niobium trialuminide in No. 139, one O atom captured by the Al monovacancy, most stable of the nonequivalent Al vacancy sites, O with 4 Al and 1 Nb neighbors, including vacancy formation, O and Al chemical potentials set by O₂ gas and pure Al by RPBE on rescaled r2SCAN geometries (remark: not checked against measurements) -> solution energy without ZPE correction 0.43 eV, zero-point-corrected dissolution energy (zero-point term from r²SCAN) 0.46 eV
dititanium nitride in No. 136, cobalt-for-nitrogen substitution, Δμi ≤ 0 and vacancy E_f ≥ 0 as the only bounds on the rich limits, no limits from other compounds by RPBE on r2SCAN geometries (remark: not checked against measurements) -> dissolution energy of Co from bulk Co (Ti-rich) 1.77 eV, dissolution energy of Co from bulk Co (N-rich) 5.32 eV